DFT results

Within mBEEF, HfCrRuAl [F-43m] is found to have a net moment of 0.75 μB/atom.
Within DFT-r2SCAN, a (11-20) slab of TiPdGe [P63mc] (film 4.2 angstroms in thickness) is found to have a density of states within about 0.2 eV of the Fermi level of 0.694 states/eV per atom.
Si substituting for As (site 1 of 2) in In4P3As [P3m1] (1 in 6) was studied in DFT-PBEsol, where its substitution energy equals 1.42 eV.
Within DFT-r2SCAN, Ni on the Ti site in Ti4Co7Ge6 [Im-3m] (Ni doping level: 12.5%) is found to have a lattice constant a of 7.566 Å, a mean distance from the doped site to its 12 nearest neighbours of 2.646 Å and a change in volume per atom of -0.975 %.
Within SevenNet-l3i5 (machine-learned potential), Cd2HgS2Te [I-4m2] (remark: without LO-TO splitting) is found to have a top optical phonon of 244 cm-1.
Within PET-MAD-S 1.6 (machine-learned potential), Bi on the Sb site in A15 V3Sb (1-in-8 replacement) is found to have a substitution energy of 1.42 eV.
Within BLYP, Zn substituting for Ag in RbLiAg2Br4 [I222] (1 in 8) is found to have a net spin moment of the cell of 0.961 μB and a largest spin moment on one atom of 0.288 μB.
Within DFT-r2SCAN, the (100) surface of Cs2CuAuBr6 [I4/mmm] (15.1 Å film) is found to have a surface energy of 0.13 J/m2.
A (001) slab of Pb5Se4Te [Immm] (film 10.9 angstroms in thickness) was studied in DFT-r2SCAN, where its electron affinity equals 4.37 eV.
Within DFT-PBEsol, a (010) slab of MnSbS2Cl [Pnma] (film 7.5 angstroms in thickness) (remark: not the ground state) is found to have an ionization energy of 5.01 eV.
Within DFT-PBEsol, TaRu6Ga5 [Cmmm] is found to have a density of states within about 0.4 eV of the Fermi level of 0.653 states/eV per atom.
Within WC, a (10-10) slab of SrAu6Ge [R-3m] (film 9.9 angstroms in thickness) (remark: doubtful: it includes the strain energy of another functional's geometry) is found to have a surface energy of 0.66 J/m2.
Cd on the Zn site in Sc4AgZn [P4/mmm] (1-in-4 replacement) was studied in DFT-PBEsol, where its density of states within about 0.4 eV of the Fermi level equals 1.396 states/eV per atom.
Within HSEsol, CoCu6Al [Pmmm] is found to have a density of states within about 0.4 eV of the Fermi level of 0.261 states/eV per atom and a largest spin moment on one atom of 2.021 μB.
A (100)-oriented film of Ca2Pd2Bi (roughly 8 angstroms thick, using the ordered phase's crystallographic axes, outermost calcium atoms replaced by barium) was studied in rev-vdW-DF2 (remark: doubtful), where its density of states within about 0.2 eV of the Fermi level equals 0.416 states/eV per atom.
Within DFT-PBEsol, WMn2Pt9 [P4/mmm] is found to have a density of states within about 0.4 eV of the Fermi level of 0.761 states/eV per atom, a spin polarisation near the Fermi level of 29.07 % and a largest spin moment on one atom of 3.849 μB.
Within HSE06+D3(BJ), a neutral S-site vacancy (site 5 of 5) in Pt5S5Se4Te [P3m1] (supercell size: 45 atoms) is found to have a density of states within about 0.4 eV of the Fermi level of 0.182 states/eV per atom.
Within DFT-r2SCAN, a neutral Au-on-Ru antisite in Sc3Ru2Au [P4/mmm] (supercell size: 24 atoms) is found to have a density of states within about 0.4 eV of the Fermi level of 0.431 states/eV per atom.
Ti2MoC2N [Imm2] was studied in TM, where its volume equals 10.0 Å³/atom.
Ge substituting for C (next to 6 Cr) in TaCrGaC [P-3m1] (1 in 8) was studied in DFT-r2SCAN (remark: doubtful: the cells may be in different spin or electronic states, so their differences needn't come from the stated change), where its substitution energy equals 1.16 eV.
Within DFT-PBEsol, TiTaW [P3m1] is found to have a volume of 16.4 Å³/atom.
Within optB86b-vdW, Ag on the Sc site in wolframite-type ScTaO4 (1-in-4 replacement) (remark: doubtful: it includes the strain energy of another functional's geometry) is found to have a substitution energy of 10.47 eV.
Zn on the Tl site in NaTl2AlF6 [Fm-3m] (1-in-8 replacement) was studied in DFT-r2SCAN, where its net spin moment of the cell equals 1 μB and its largest spin moment on one atom equals 0.325 μB.
Within HSE12s, RbAmO2F2 [R-3m] (remark: doubtful) is found to have a calculated band gap of 3.90 eV.
The neutral As self-interstitial in InGa2Al3As6 [Pmm2] (24-atom simulation cell, with respect to the elemental phases) was studied in DFT-HSE06 (remark: doubtful: it includes the strain energy of another functional's geometry), where its defect formation energy equals 3.29 eV.
A (11-20) slab of O3-NaCoO2 [R-3m] (film 4.3 angstroms in thickness) was studied in DFT-PBEsol (remark: doubtful), where its work function equals 3.43 eV.
A neutral Te-on-Pb antisite in UPb2TeO8 [P21/c] (supercell size: 24 atoms) was studied in DFT-PBEsol, where its mean outward shift of the defect site's first shell of neighbours equals 0.051 Å and its largest shift of a host atom equals 0.517 Å.
The (001) surface of LaTaO4 [I41/a] (11.5 Å film) was studied in N12-SX, where its calculated band gap equals 6.01 eV.
Ti2Cr2C3N [R-3m] was studied in SevenNet-l3i5 (machine-learned potential), where its energy of formation equals -0.63 eV/atom.
Within N12, a (010) slab of Pd4Ni2Ge2Si [Amm2] (film 5.4 angstroms in thickness) is found to have a density of states within about 0.2 eV of the Fermi level of 0.450 states/eV per atom.
Within PET-OMat-S+D3(BJ) (machine-learned potential), neutral Cu in an interstitial position in Cd2Hg2STe3 [Pmm2] (32-atom simulation cell, with respect to the elemental phases) is found to have a defect formation energy of 1.03 eV.
Within r²SCAN+rVV10, a neutral Sb-on-Se antisite in Cu3SbSe4 [P-43m] (32-atom simulation cell, with respect to the elemental phases) is found to have a defect formation energy of 1.14 eV.